DFT results

Co1 Ru1 Si6 Ti1 (Imm2, orthorhombic)
functional: DFT-PBE
remark: doubtful
mean distance to the nearest neighbour: 2.400 Å
lattice constant b: 6.883 Å
lattice constant c: 10.26 Å
mean distance from the Ti site to its 8 nearest neighbours: 2.672 Å

O6 Sn2 Ti1 Zr1 (P4mm, tetragonal)
functional: SevenNet-l3i5 (machine-learned potential)
energy relative to the Pmm2 structure: -5.89 meV/atom

N1 Ni4 (P-43m, cubic), +2% biaxial strain in the (001) plane
functional: LAK
density of states within about 0.2 eV of the Fermi level: 0.830 states/eV per atom

antifluorite Rb2Se, +2.4% biaxial strain in the (110) plane, other dimensions held
functional: DFT-PBE
lowest optical phonon at the zone centre (negative if imaginary): 68.92 cm⁻¹
mean electronic relative permittivity: 3.327
long-wavelength refractive index (mean over directions): 1.824